First-principles data

With vdW-DF2, we obtain for CdHgZn2Te4 [P-42m] a V/N of 36 Å^3/atom.

Calculations on NaLaHfO<sub>4</sub> [P4/nmm] (with the lattice vectors of NaLaTiO<sub>4</sub>) with r2SCAN meta-GGA yield a lowest zone-centre optic mode frequency (negative when imaginary) of -45.90 cm⁻¹, an average high-frequency dielectric constant of 3.815, an orientationally averaged refractive index in the long-wavelength limit of 1.953 and a n<sub>e</sub> − n<sub>o</sub> of -0.033.

Calculations on Ta<sub>4</sub>Nb<sub>4</sub>MnFe [Cmmm] (uniaxial strain ∥ [010]: +2.4%) with r2SCAN+SOC yield a V/N of 17 Å^3/atom.

With r2SCAN meta-GGA, we obtain for YCu<sub>2</sub>Si<sub>2</sub> [I4/mmm] a lattice parameter a of 3.961 Å, a unit-cell edge length c of 9.928 Å, a volumetric mass density of 5.803 g/cm^3 and a ⟨d<sub>NN</sub>⟩ of 2.496 Å.

Calculations on InBSb2 [P-4m2] with DFT (PBEsol) yield a V/N of 25 Å^3/atom.

With DFT (PBEsol), we obtain for RuNiCu [I4mm] a lowest zone-centre optic mode frequency (negative when imaginary) of 154.8 cm⁻¹, a phonon-limited in-plane resistivity ρ<sub>ab</sub> at 300 K of 15.44 uOhm cm, a c-axis resistivity due to electron-phonon scattering at 300 K of 24.15 uOhm cm, an electron-phonon interaction constant lambda of 0.460 and an electron mean free path (EMFP) at 300 K of 4.075 nm.

With r2SCAN+rVV10, we obtain for Mg<sub>3</sub>Au<sub>2</sub>Ag [P4/mmm] a DOS within ~0.2 eV of E<sub>F</sub> of 0.270 states/eV per atom.

Calculations on Ta<sub>2</sub>Co<sub>2</sub>Ir<sub>3</sub>Rh [Fmmm] with DFT (PBEsol) yield a V/N of 14 Å^3/atom.

Calculations on ScAuGe [P63mc] (-1% uniaxial strain along [11-20]) with DFT (PBEsol) yield a theoretical band gap E<sub>g</sub> of 0.0 eV.

With DFT-LDA, we obtain for ordered In<sub>0.5</sub>Al<sub>0.5</sub>Bi [P-4m2] a lowest zone-centre optic mode frequency (negative when imaginary) of 24.33 cm⁻¹.

With r2SCAN meta-GGA, we obtain for HgZn<sub>2</sub>SSe<sub>2</sub> [P3m1] a lowest zone-centre optic mode frequency (negative when imaginary) of 25.54 cm⁻¹.

Calculations on Co2ZnGe2 [P-3m1] (on the lattice of Co2SiGe2) with HSE06 hybrid DFT (remark: without LO-TO splitting) yield a highest Γ-point phonon frequency of 294 cm⁻¹.

Calculations on BaSrSbCl [R3m] with DFT (PBEsol) yield an electron effective mass of 0.40 m_0.

With DFT (PBEsol), we obtain for YNi3Ag2 [P6/mmm] a ΔE<sub>f</sub> of -0.1 eV/atom.

Calculations on ordered CdS<sub>0.25</sub>Se<sub>0.5</sub>Te<sub>0.25</sub> [P-4m2] (pressure: 4 GPa) with HSE06 hybrid DFT yield a lowest zone-centre optic mode frequency (negative when imaginary) of 25.96 cm⁻¹.

Calculations on Fe<sub>2</sub>Co<sub>3</sub>Si [P-3m1] with HSEsol yield a single-crystal elastic constant C13 of 120.6 GPa, a single-crystal elastic constant C33 of 439.9 GPa, a single-crystal elastic constant C44 of 116.4 GPa, a largest local spin magnetic moment μ<sub>spin</sub> of 3.300 μB, a Poisson's ratio from the Hill-averaged bulk and shear moduli of 0.259 and a longitudinal sound velocity v<sub>l</sub> (polycrystalline) of 7.084 km/s.